Within PET-OMat-S (machine-learned potential), the La-In-Ga compound La2InGa [Fm-3m, #225] is found to have a K0 of 49 GPa. the zirconium aluminum oxide Zr3Al2O [P4132, #213] was studied in PBEsol, where its K0 equals 145 GPa. Within MACE-MPA-0 (machine-learned potential), the Ti-Pd-In compound Ti3Pd4In2 [P-3m1, #164] is found to have a K0 of 123 GPa. Within EAM (force field), the Fe-Ni-Pt compound FeNi2Pt4 [Immm, #71] is found to have a K0 of 225 GPa. Within PET-MAD-S 1.6 (machine-learned potential), Hf4GePN2 [P-6m2, #187] is found to have a K0 of 183 GPa. Within optB88-vdW, the silver gold tin antimonide AgAu3Sn4Sb4 [P-43m, #215] is found to have a K0 of 64 GPa. Within r2SCAN, the K-Sr-Cd-Bi compound K4Sr3CdBi4 [I-42m, #121] is found to have a K0 of 15 GPa. the rubidium silver iodide RbAgI2 [I-4m2, #119] was studied in PBEsol, where its K0 equals 19 GPa.